breakdown of CCCHO already adsorbed on molybdenum (110) into HCO* and C2* by rev-vdW-DF2 (remark: not checked against measurements) -> energy of reaction with all species adsorbed separately -0.46 eV
Ta [Im-3m], in compression along [111], other stresses relaxed by r2SCAN (remark: past the first instability in r2SCAN) -> compressive Cauchy stress at a compressive strain of 22% 139.2 GPa, compressive Cauchy stress at a compressive strain of 24% 176.9 GPa, compressive Cauchy stress at a compressive strain of 26% 223.1 GPa, compressive Cauchy stress at a compressive strain of 28% 281.7 GPa, compressive Cauchy stress at a compressive strain of 30% 354.2 GPa
Rh [Fm3̄m, #225], suspended (111)-oriented film, 1.1 nm in thickness,, 5 atomic layers, with 8 O atoms/nm² adsorbed in an ordered layer on the top face by r2SCAN (remark: not checked against measurements; magnetic here, unlike the bulk, perhaps spuriously) -> energy of adsorption per oxygen atom from 1/2 O₂, negative when bound, neglecting zero-point vibrations -2.01 eV
(2,4-dimethylpentadienyl)(ethylcyclopentadienyl)ruthenium adsorbed on hydroxylated anatase TiO2(001), with 4.7 terminal OH per nm², coverage 0.78 per nm², intact by rev-vdW-DF2//r2SCAN+rVV10 (remark: not checked against measurements; the real surface's reconstruction is left out) -> E_slab+ads − E_slab − E_ads,free -1.00 eV
non-crystalline SiO₂ with 4.1 surface OH groups per square nanometer, H2 adsorbed on a full inhibitor layer of pivalic acid (bound by tBuCOOH + OH* → C5H9O2* + H2O; 2.8 per nm²), 1.45 nm² cell, gas at 10 Pa by transition-state theory on rev-vdW-DF2//r2SCAN+rVV10 (remark: r2SCAN+rVV10 missed its lab check on layers' densities and losses; one patch of a glass that a learned potential made; the slab has a lower form) -> log10 of the equilibrium site occupancy (fraction of sites) by the intact molecule at 250 °C, neglecting reactions -7.1
clean AlN(101̄0), C atom (bonded to 3 H and Si; C-Si 1.87 Å) of intact adsorbed SiMe2(NMe2)2, coverage 1.08 per nm² by r2SCAN+rVV10 (remark: at best metastable, as a reacted form is lower) -> interatomic distance between bonded C and H atoms 1.09 Å, z coordinate relative to the highest non-hydrogen atom of the slab without adsorbate 4.7 Å
uncovered (111) face of iridium, N atom (bonded to 2 C, and to Ir of the surface) of intact adsorbed pyridine, coverage 0.98 per nm² by RPBE ΔSCF on r2SCAN+rVV10 geometries (remark: not checked against measurements) -> core-level N 1s binding-energy shift (relative to N bonded to 2 C in gaseous pyridine, after adding the adsorbate-free surface's work function) -1.36 eV
reduced-density amorphous InGaZnO₄ (ρ = 5.53 g cm⁻³), O atom (neighbours Ga at 1.91 Å (which has 5 O), Zn at 1.92 Å (4 O), In at 2.13 Å (5 O)), defect-free, quenched sample 2, 1 eV broadening, energy scale calibrated to ZnO's measured peak by r2SCAN with half a core hole (remark: not checked against measurements; a learned potential made the glass) -> cross section at the 1st of 3 maxima in the O K-edge NEXAFS spectrum 1.01 Mb, O K-edge XAS peak cross-section (peak 2 of 3) 0.82 Mb, oxygen K-edge X-ray absorption cross section at peak 3 of 3 0.70 Mb
gas-phase dissociation AlCl2(OiPr) → AlCl(OiPr) + Cl by CCSD(T)//ωB97X-D3(BJ) (remark: not checked against measurements) -> BDE at 0 K 5.05 eV
Nb(NMe2)5 adsorbed on bare Cu(111), coverage 0.67 per nm², intact by vdW-DF2 (remark: the same calculation in r2SCAN+rVV10 missed its lab check) -> E_slab+ads − E_slab − E_ads,free -0.79 eV
gaseous GaI3 by r2SCAN+rVV10 -> ΔE_dim per dimer, negative when the dimer is bound -0.85 eV
the gas-phase ligand exchange TaF5 + Si2H6 → TaHF4 + SiH3SiH2F by ωB97X-D3(BJ) -> interatomic distance R(Ta-H) of the newly created bond in the first product 1.75 Å, BO_Mayer(Ta–H) of the new bond in product 1 0.98, Hirshfeld partial charge on the Ta atom of the first product 0.94 e, Si-F bond length in the second product (bond formed by the reaction) 1.61 Å, Mayer bond index for the Si-F bond formed in the second product 1.06, Hirshfeld partial charge on Si at the reaction center of the second product 0.33 e
amorphous oxide of Ga and Zn in the atomic ratio 1:5, O atom (bonded to 1 Ga and 3 Zn; 3.28 Å from the defect) at an O vacancy (charge 0; the missing O was bonded to 4 Zn; nearest metals Zn at 1.4 Å, Zn at 1.9 Å, Zn at 1.9 Å, Ga at 3.3 Å and Zn at 3.5 Å) by HSE06 on r2SCAN geometries (remark: such values missed their lab check; a learned potential made the glass) -> ¹⁷O NMR quadrupolar coupling parameter C_Q 2.47 MHz
first transition state in the aqueous cleavage of the Si-O bond of Si(CH3)(OH)2-OSiH3 (a cluster model of a low-k organosilicate) by water, 3 further explicit waters, in pure water, associative path; at this point: Si-O forms and 2 H transfers by ωB97M-V/SMD//B3LYP-D4 -> Si-O WBO (bond to leaving group) 0.53, IAO charge on the central Si atom 1.76 e, IAO partial charge of the leaving oxygen atom -1.05 e, forming-bond Si–O Wiberg index 0.49
Si(110) with a full layer of H, one on each top Si atom, etch step (*Si)(*SiH)SiF2 + H2O(g) → (*Si)SiF2(OH) + *SiH2 (H2O breaking the Si-Si chain bond; once the site has reacted with 1 HF), 1.25 nm² cell by r2SCAN+rVV10 -> length of the newly formed Si-O bond in the product 1.66 Å, length of the newly formed Si-H bond in the product 1.49 Å
gas-phase electron-impact dissociative ionization BOBr + e⁻ → O⁺ + BBr + 2e⁻ by PBE0-D3(BJ)//ωB97X-D3(BJ) (remark: not checked against measurements) -> thermodynamic threshold (T = 0 K) 22.15 eV
amorphous oxide of In and Ga in the atomic ratio 3:1, In atom (bonded to 6 O; 3.38 Å from the defect) at interstitial H (charge -1; as H on metal; nearest metals Ga at 1.7 Å, In at 1.7 Å, Ga at 2.6 Å, In at 2.9 Å and In at 3.4 Å) by HSE06 on r2SCAN geometries (remark: such values missed their lab check, which had only other elements; a learned potential made the glass; usually not the lowest form at this charge; includes a lasting rearrangement of the glass; the sign means little, as η is near 1) -> ¹¹⁵In quadrupole coupling C_Q (eQV_zz/h) -101 MHz
[SnF₂(OH)₄]²⁻ + HF ⇌ [SnF₃(OH)₃]²⁻ + H₂O in water by PBE0-D3(BJ)/SMD//B3LYP-D4 with 12 explicit outer waters (remark: not checked against measurements, and ωB97M-V/SMD's mean absolute error on binding constants is 1.8 log units) -> log10(K_eq) at T = 25 °C 5.3
reaction Ru(CH2CHCH2)2(cod)(g) + 39 O3(g) → Ru(s) + 14 CO2(g) + 39 O2(g) + 11 H2O(g), cod: 1,5-cyclooctadiene by r2SCAN+rVV10//rev-vdW-DF2 (remark: this method missed its lab check, putting depositions too far uphill) -> ΔE_el for the reaction -150.96 eV, ΔG at 200 °C with each gas at 1 bar -167.36 eV, ΔG at 300 °C with each gas at 1 bar -170.91 eV, ΔG at 400 °C with each gas at 1 bar -174.37 eV
reaction Ru(tmm)(CO)* → Ru(CO)* + tmm* on Ru/Si-terminated CsCl-type RuSi(110), tmm: trimethylenemethane by rev-vdW-DF2 (remark: this method puts whole depositions too far uphill) -> energy of reaction with all species adsorbed separately 0.93 eV
gas-phase dissociative ionization e⁻ + Hf(EtCp) → Hf + EtCp⁺ + 2 e⁻ by r2SCAN-D4//ωB97X-D3(BJ) (remark: not checked against measurements; an atom's spin-orbit lowering may be too small; a ground state's spin is unsure) -> thermodynamic threshold (T = 0 K) 11.96 eV
gas-phase dissociation SiH2(SMe)⁻ → SiH2⁻ + SMe by ωB97M-V//ωB97X-D3(BJ) (remark: not checked against measurements) -> E_diss at 0 K 3.36 eV
GaN [P6₃mc, #186], wurtzite structure, in compression along [0001], other stresses relaxed by r2SCAN -> elastic strain energy per atom under a compressive strain of 12% 172.1 meV per atom, elastic strain energy per atom under a compressive strain of 12.8% 193.2 meV per atom, elastic strain energy per atom under a compressive strain of 14% 222.5 meV per atom, elastic strain energy per atom under a compressive strain of 16% 269.3 meV per atom
the reaction Ni(iPr-amd)2* → Ni(CH3CH(CH2)NC(CH3)NCH(CH3)CH3)(iPr-amd)* + H* on Al/Ni-terminated NiAl(110) precovered with 0.6 iPr-amd per nm², 1.64 nm² cell, iPr-amd: N,N'-diisopropylacetamidinate by rev-vdW-DF2 (remark: this method missed its lab check on clean surfaces' barriers) -> apparent activation energy relative to the gas-phase reactant -0.66 eV
Pbcn Hf₀.₅Zr₀.₅O₂ (001) slab in vacuum (2 cation layers), indexed on a 5.0 × 5.7 × 5.2 Å cell, Hf and Zr in alternate planes, bare by r2SCAN+rVV10 (remark: not checked against measurements; the film left that phase as it relaxed, and what it became depends on the search) -> surface excess energy per unit area relative to the parent crystal, averaged over both sides 1.585 J/m^2, energy difference E − E_m (m: bulk monoclinic P21/c phase) 1526.3 meV per cation, magnitude of the vacuum potential step across the slab 0.00 eV
C dangling bond back-bonded to three Si atoms near the interface of SiO₂ on the polar (0001) and (000-1) faces of 4H-SiC, 0.8 Å into the 4H-SiC from interface 2, the C face, (000-1), of 4H-SiC against SiO2, total charge -1, reaction: C-H + H in a bond of the channel → bare C + H2 by HISS (remark: one path at one site in one model; the bonds that change differ from those named; an end point may not be fully relaxed; more than one step, with one saddle converged; the path dips below its end; the same calculation in HSE06 missed its lab check) -> reverse reaction barrier 2.97 eV
H-passivated Ge(100)-(2×1), each dimer atom bonded to one H, reaction Ge-H* + WF6 → Ge-WF5* + HF (ligand exchange on a hydrogen-ended surface), 1.28 nm² cell by transition-state theory on HSE06-D3(BJ)//r2SCAN+rVV10 with a ωB97M-V cluster correction (remark: not checked against measurements) -> log10 k_ads→TS (k in s⁻¹) at 300 °C -3.8, log10 k_ads→TS (k in s⁻¹) at 400 °C -1.5
H_i defect in amorphous In-Zn oxide, cation ratio In:Zn = 1:3, charge -1, with H bonded to Zn at 1.64 Å, Zn at 1.92 Å, In at 2.29 Å, and 2.66 Å from the nearest O by r2SCAN (remark: a learned potential made the glass; this method's wavenumbers just missed their lab check) -> highest hydrogen mode frequency, harmonic 1460 cm⁻¹, QTAIM charge of H -0.46 e
wurtzite ZnO [P63mc], N migration by the vacancy mechanism, path: the lowest for long-range travel within one plane, on O's site, paired with a vacancy of O, charge +1 by r2SCAN (remark: a rival form or path lies close; not checked against measurements) -> lowest eigenvalue of the saddle-point elastic dipole tensor relative to the orientation-averaged ground state (positive for lattice expansion) -4.5 eV, second-largest eigenvalue of the migration dipole tensor P_sad − ⟨P_gs⟩, ground state averaged over its orientations, positive sign for dilation 0.4 eV, largest principal value of the saddle-point elastic dipole tensor relative to the orientationally averaged ground-state dipole tensor (positive for lattice expansion) 5.2 eV
M-phase (P21/c) ZrO₂ (1̄11) film with 5 layers of metal ions and vacuum on both sides, with 4 × (O replaced by 2 F) on each face per 44 Å² cell by one-shot HSE06 on r2SCAN+rVV10 orbitals and geometries (remark: not checked against measurements; the k-mesh can miss a band edge) -> mean electron affinity χ of the two faces, referenced to the bulk conduction band minimum 5.18 eV
clean (110) facet of W, tetrakis(dimethylamido)zirconium adsorbed on a full inhibitor layer of butanethiol (bound by BuSH → C4H9* + S* + ½ H2; 2.7 per nm²), 1.48 nm² cell by rev-vdW-DF2//r2SCAN+rVV10 (remark: not checked against measurements) -> molecular adsorption energy, E(surface + molecule) − E(surface) − E(molecule) -0.52 eV
zinc-blende SiGe [F-43m], interstitial F next to interstitial O, an ordered alloy, charge -1, Cs symmetry, atom: the defect's O, with 1 Si and 1 Ge as neighbours by r2SCAN (remark: the defect has a further local mode, which wasn't calculated) -> highest local vibrational mode (LVM) frequency with only this atom allowed to move 827 cm⁻¹, second-highest vibrational wavenumber from the single-atom partial Hessian (all other atoms frozen) 480 cm⁻¹, ν̃_E (softest axis, all other atoms fixed) 159 cm⁻¹